DFT results

trigonal MnNbAs2 (manganese niobium arsenide) [P-3m1, no. 164], +2% (0001) biaxial strain by DFT (LDA) → net spin moment 0.6 μB per atom
cubic Al4AsSb3 [P-43m, no. 215] by DFT-HSE06 → calculated bandgap 1.4 eV
RbCaBr2I [Pmma], +2.4% uniaxial strain along [001], other dimensions held by PET-OMat-S+D3(BJ) (machine-learned potential) → ΔE vs. the undeformed cell 2.329 meV per atom, tension-positive uniaxial stress 0.775 GPa
PbZnSe2 [R-3m], -2.4% biaxial strain in the (0001) plane by DFT-PBEsol → strain perpendicular to the (0001) plane 2.335 %
trigonal In3AlN4 (indium aluminum nitride) [P3m1, no. 156] by HSE06@PBE → calculated lowest direct band-gap energy E_dir 1.205 eV
SnSiS4 [P-4m2] by PBE+D3(BJ) → bulk modulus K 30 GPa
hexagonal VReS2Te2 [P-6m2, no. 187], +1% (0001) biaxial strain by PBE+D3(BJ) → strain perpendicular to the (0001) plane -0.481 %
Bi2SbS3 [P-3m1], at 2 GPa by DFT (LDA) (remark: doubtful) → D(EF) 0.497 states/eV per atom